{"compound": "a-InGaZnO4 (cooling rate 3 K/ps)", "system": "O atom (bonded to 2 Ga and 1 Zn; 2.97 Å from the defect) at an O vacancy holding one H (charge -1; as H on metal; the missing O was bonded to 2 Ga and 2 Zn; nearest metals Zn at 1.3 Å, Zn at 1.6 Å, Ga at 2.3 Å, In at 2.8 Å and Ga at 3.2 Å)", "method": "HSE06 on r2SCAN geometries", "remark": "such values missed their lab check; a learned potential made the glass; it may ionize in a larger cell; metals trap two of the electrons, and in HSE06 such forms are almost never as stable as charge +1", "NQCC C_Q for ¹⁷O [MHz]": 4.00}
{"compound": "amorphous In-Ga-Zn oxide (In:Ga:Zn = 3:1:2)", "system": "O atom (bonded to 3 In and 1 Zn; 3.88 Å from the defect) at interstitial H (charge -1; as a hydroxyl; nearest metals Zn at 2.3 Å, In at 2.4 Å, In at 2.7 Å, In at 2.8 Å and In at 3.0 Å)", "method": "LAK on r2SCAN geometries", "remark": "such values missed their lab check; a learned potential made the glass; metals trap two of the electrons, and in HSE06 such forms are almost never as stable as charge +1; includes a lasting rearrangement of the glass", "NQCC C_Q for ¹⁷O [MHz]": -1.97}
{"compound": "amorphous mixed oxide of indium, gallium and zinc in the atomic proportions 4:1:1", "system": "O atom (bonded to 2 In and 1 Ga; 3.75 Å from the defect) at interstitial H (charge -1; as a hydroxyl; nearest metals In at 2.4 Å, Zn at 2.5 Å, In at 2.5 Å, In at 2.8 Å and In at 2.9 Å)", "method": "HSE06 on r2SCAN geometries", "remark": "such values missed their lab check; a learned potential made the glass; metals trap two of the electrons, and in HSE06 such forms are almost never as stable as charge +1; includes a lasting rearrangement of the glass", "NQCC C_Q for ¹⁷O [MHz]": 5.54}
{"compound": "amorphous In-Ga-Zn oxide (In:Ga:Zn = 2:2:1)", "system": "O atom (bonded to 2 In and 1 Ga at 1.86 to 2.19 Å), defect-free, quenched sample 8", "method": "LAK on r2SCAN geometries", "remark": "such values missed their lab check; a learned potential made the glass; the sign means little, as η is near 1", "NQCC C_Q for ¹⁷O [MHz]": -3.83}
{"compound": "amorphous mixed oxide of indium, gallium and zinc in the atomic proportions 1:1:2", "system": "O atom (bonded to 1 In and 3 Zn; 2.90 Å from the defect) at an O vacancy (charge 0; the missing O was bonded to 1 Ga and 3 Zn; nearest metals Ga at 1.4 Å, Zn at 1.7 Å, Zn at 2.0 Å, Zn at 2.2 Å and In at 2.9 Å)", "method": "DFT-r2SCAN", "remark": "such values missed their lab check; a learned potential made the glass", "NQCC C_Q for ¹⁷O [MHz]": -1.43, "η (EFG)": 0.74}
{"compound": "am-In2O3", "system": "O atom (neighbours In at 2.12 Å (which has 4 O), In at 2.16 Å (5 O), In at 2.19 Å (5 O), In at 2.55 Å (5 O); 2.62 Å from the defect) at interstitial H (charge -1; as H on metal; nearest metals In at 1.8 Å, In at 2.0 Å, In at 2.8 Å, In at 3.2 Å and In at 3.3 Å)", "method": "DFT-r2SCAN", "remark": "such values missed their lab check; a learned potential made the glass; usually not the lowest form at this charge", "NQCC C_Q for ¹⁷O [MHz]": 3.67, "η (EFG)": 0.42}
{"compound": "amorphous In-Ga-Zn oxide (In:Ga:Zn = 1:3:6)", "system": "O atom (bonded to 1 In and 3 Zn; 3.62 Å from the defect) at interstitial H (charge -1; as a hydroxyl; nearest metals Zn at 2.4 Å, Zn at 2.4 Å, Zn at 2.6 Å, Zn at 2.7 Å and In at 2.7 Å)", "method": "HSE06 on r2SCAN geometries", "remark": "such values missed their lab check; a learned potential made the glass; it may ionize in a larger cell; metals trap two of the electrons, and in HSE06 such forms are almost never as stable as charge +1", "NQCC C_Q for ¹⁷O [MHz]": 2.68}